monoclinic Sn$_4$CuAu$_3$ (space group P2/m) (-2% uniaxial strain along [001]) was studied in DFT (PBEsol), where its electronic density of states near the Fermi level (within about 0.2 eV) equals 0.324 states/eV per atom, its strain energy equals 1.524 meV per atom and its σ (uniaxial, tension positive) equals -1.280 GPa.
Within DFT (PBEsol), B2 CoFe (space group Pm$\bar{3}$m) is found to have an electronic density of states near the Fermi level (within about 0.2 eV) of 0.729 states/eV per atom, a spin polarization ratio near the Fermi energy of -60.82 % and a largest atomic spin magnetic moment of 2.717 μB. In the lab, it shows an ordered moment of 3 μB (B2, for Fe, ordered alloy, approximate value, polarised neutron diffraction).
rhombohedral Ta$_2$ZrTi$_2$Si$_5$ (space group R3m) was studied in DFT (PBE), where its electronic density of states near the Fermi level (within about 0.2 eV) equals 0.574 states/eV per atom.
Within r2SCAN meta-GGA, TiNbCAs (space group R3m) is found to have an electronic density of states near the Fermi level (within about 0.2 eV) of 0.331 states/eV per atom and an average electron speed at the Fermi level of 3.218 10⁵ m/s.
Within DFT (PBEsol), rhombohedral FeMnBi$_2$O$_6$ (space group R3) (+1% biaxial strain in the (0001) plane) is found to have an electronic density of states near the Fermi level (within about 0.2 eV) of 0.410 states/eV per atom, a spin polarization ratio near the Fermi energy of -95.52 %, a largest atomic spin magnetic moment of 3.477 μB, a strain energy of 1.538 meV per atom and an average in-plane normal stress (+ tensile, − compressive) of 2.509 GPa.
Within DFT-LDA, trigonal TiTa$_2$C$_3$ (space group P$\bar{3}$m1) (+3% uniaxial strain along [0001]) is found to have an electronic density of states near the Fermi level (within about 0.2 eV) of 0.319 states/eV per atom.
Within DFT-LDA, tetragonal NiCoMn$_2$ (space group P4/mmm) is found to have an electronic density of states near the Fermi level (within about 0.2 eV) of 0.674 states/eV per atom, a spin polarization ratio near the Fermi energy of 46.96 % and a largest atomic spin magnetic moment of 3.446 μB.
hexagonal zirconium mononitride (ZrN) (space group P6$_3$/mmc) (-0.8% biaxial strain in the (0001) plane) was studied in r2SCAN meta-GGA, where its electronic density of states near the Fermi level (within about 0.2 eV) equals 0.271 states/eV per atom, its strain energy equals 3.207 meV per atom and its average in-plane normal stress (+ tensile, − compressive) equals -4.961 GPa.